Computed values

At the r2SCAN level, tetragonal intermetallic Ti3CoPd2 [P4/mmm] shows a magnetisation μ_0M of 0.26 T and a degree of spin polarisation at the Fermi energy of 28 %.
At the r2SCAN level, monoclinic intermetallic Y2AuAl3 [Cm] shows a magnetisation μ_0M of 0.048 T and a degree of spin polarisation at the Fermi energy of 36 %.
At the r2SCAN level, cubic Ba2InHfO6 (barium indium hafnium oxide) [Fm-3m] shows a magnetisation μ_0M of 0.078 T and a degree of spin polarisation at the Fermi energy of -99 %.
According to r2SCAN+rVV10, Ba2MnInSe5 [Cmc21] has a magnetisation μ_0M of 0.18 T and a degree of spin polarisation at the Fermi energy of 100 %.
At the r2SCAN level, monoclinic intermetallic Co2Ni3Ir [C2/m] shows a magnetisation μ_0M of 1.16 T and a degree of spin polarisation at the Fermi energy of -57 %.
At the r2SCAN+rVV10 level, C14H12MnN6O6 [P21/c] shows a magnetisation μ_0M of 0.16 T.
At the r2SCAN level, rhombohedral K2AcNp3O12 (potassium actinium neptunium oxide) [R-3m] shows a magnetisation μ_0M of 0.075 T and a degree of spin polarisation at the Fermi energy of 100 %.
At the r2SCAN level, orthorhombic Lu2CoB6 (lutetium cobalt boride) [Pbam] shows a magnetisation μ_0M of 0.16 T and a degree of spin polarisation at the Fermi energy of 61 %.